Simulation summary

a single W_Si defect in the first atomic layer of Co/Si-terminated CoSi2(110) (W moves off-site on relaxation) was studied in BEEF-vdW on rescaled rev-vdW-DF2 geometries (remark: the same calculation in rev-vdW-DF2 missed its lab check on pure metals), where its ΔE_sub (W from W(s), Si to Si(s)) equals 1.71 eV and its segregation energy ΔE_seg referenced to a like site 3.8 Å beneath the surface (negative values favour this site) equals 0.62 eV. Within RPBE on rescaled rev-vdW-DF2 geometries, Sc_Al in NiAl(110) (top surface layer, Al/Ni-terminated) (remark: the same calculation in rev-vdW-DF2 missed its lab check on pure metals) is found to have a ΔE_sub (Sc from Sc(s), Al to Al(s)) of -0.22 eV and a segregation energy ΔE_seg referenced to a like site 4.2 Å beneath the surface (negative values favour this site) of -0.79 eV. a single Al-for-Mo substitution 5.0 Å under the terminating Si plane of tetragonal MoSi2(112) was studied in BEEF-vdW on rescaled rev-vdW-DF2 geometries (remark: the same calculation in rev-vdW-DF2 missed its lab check on pure metals), where its ΔE_sub (Al from Al(s), Mo to Mo(s)) equals 2.86 eV. Within BEEF-vdW on rescaled rev-vdW-DF2 geometries, Ag in place of one Al atom 2.8 Å below the Al-terminated RuAl(100) surface (remark: the same calculation in rev-vdW-DF2 missed its lab check on pure metals) is found to have a ΔE_sub (Ag from Ag(s), Al to Al(s)) of 3.24 eV and a segregation energy ΔE_seg referenced to a like site 5.8 Å beneath the surface (negative values favour this site) of -0.34 eV. Within RPBE on rescaled rev-vdW-DF2 geometries, C in place of one Si atom 4.4 Å below the Co/Si-terminated CoSi(100) surface (remark: the same calculation in rev-vdW-DF2 missed its lab check on pure metals; the clean slab may be magnetic) is found to have a ΔE for host + CH4(g) → host with C in place of one Si + 2 H2(g) + Si(s) of 5.16 eV. Within r2SCAN+rVV10 on rescaled rev-vdW-DF2 geometries, Ta in place of one Rh atom in the top plane of the Rh(110) surface (remark: the same calculation in rev-vdW-DF2 missed its lab check on pure metals) is found to have a ΔE_sub (Ta from Ta(s), Rh to Rh(s)) of -1.85 eV and a segregation energy ΔE_seg referenced to a like site 5.2 Å beneath the surface (negative values favour this site) of 0.37 eV. Within r2SCAN+rVV10 on rescaled rev-vdW-DF2 geometries, Ti in place of one Nb atom 4.6 Å below the Nb(110) surface (remark: the same calculation in rev-vdW-DF2 missed its lab check on pure metals) is found to have a ΔE_sub (Ti from Ti(s), Nb to Nb(s)) of 0.07 eV. substitutional Ga at a lattice site 0.8 Å below the stepped Ru(10-15) surface was studied in RPBE on rescaled rev-vdW-DF2 geometries (remark: the same calculation in rev-vdW-DF2 missed its lab check on pure metals), where its substitution energy E_sub with GaH3 gas minus 3/2 H2 as the Ga reservoir and solid Ru as the Ru reservoir equals -2.42 eV and its segregation energy ΔE_seg referenced to a like site 3.9 Å beneath the surface (negative values favour this site) equals -1.15 eV. Within RPBE on rescaled rev-vdW-DF2 geometries, one Ga-for-Si substitution 1.4 Å deep in NiSi2(111) with Si termination (remark: the same calculation in rev-vdW-DF2 missed its lab check on pure metals) is found to have a substitution energy E_sub with GaH3 gas minus 3/2 H2 as the Ga reservoir and solid Si as the Si reservoir of -1.08 eV and a segregation energy ΔE_seg referenced to a like site 4.6 Å beneath the surface (negative values favour this site) of 0.26 eV. Within rev-vdW-DF2, Ru in place of one Ir atom 3.8 Å below the Ir(100) surface (remark: this method missed its lab check on pure metals; the real surface reconstructs, unlike this one) is found to have a ΔE_sub (Ru from Ru(s), Ir to Ir(s)) of -0.11 eV. Cl in place of one Si atom 0.3 Å below the Si-terminated C49-TiSi2(021) surface (axes a < c < b, Cl relaxes off the site) was studied in rev-vdW-DF2 (remark: this method missed its lab check on pure metals; the real surface would probably be partly covered by its own adatoms), where its substitution energy of Cl for Si (Cl referenced to gas-phase HCl minus ½ H2, Si to solid Si) equals -0.86 eV and its segregation energy ΔE_seg referenced to a like site 5.1 Å beneath the surface (negative values favour this site) equals -3.37 eV. the Ti_Cu defect 3.5 Å beneath the Al-terminated (001) surface of θ-CuAl2 was studied in RPBE on rescaled rev-vdW-DF2 geometries (remark: the same calculation in rev-vdW-DF2 missed its lab check on pure metals), where its ΔE_sub (Ti from Ti(s), Cu to Cu(s)) equals 1.20 eV. substitutional Ru at a site 1.5 Å below the W(100) surface was studied in rev-vdW-DF2 (remark: this method missed its lab check on pure metals), where its ΔE_sub (Ru from Ru(s), W to W(s)) equals 0.59 eV and its segregation energy ΔE_seg referenced to a like site 4.6 Å beneath the surface (negative values favour this site) equals 0.02 eV. Within r2SCAN+rVV10 on rescaled rev-vdW-DF2 geometries, C in place of one Mo atom 4.1 Å below the Si-terminated Mo3Si(110) surface (C relaxes off the site) (remark: the same calculation in rev-vdW-DF2 missed its lab check on pure metals) is found to have a ΔE for host + CH4(g) → host with C in place of one Mo + 2 H2(g) + Mo(s) of 4.53 eV. Within PBEsol on r2SCAN geometries, substitutional Al on the Ta site in amorphous Ta75Si25 (mean value over the sites sampled) (remark: not checked against measurements; a learned potential made the glass) is found to have a substitutional energy with respect to bulk aluminum and bulk tantalum of -0.05 eV. Ta_Ir in IrSi(011) (Si-terminated, site depth 0.6 Å) (unit cell with b < a < c) was studied in BEEF-vdW on rescaled rev-vdW-DF2 geometries (remark: the same calculation in rev-vdW-DF2 missed its lab check on pure metals), where its ΔE_sub (Ta from Ta(s), Ir to Ir(s)) equals 1.44 eV and its segregation energy ΔE_seg referenced to a like site 3.5 Å beneath the surface (negative values favour this site) equals 0.61 eV.